r2SCAN run on MgHfNiRh [F-43m] finished: calculated bandgap = 0.0 eV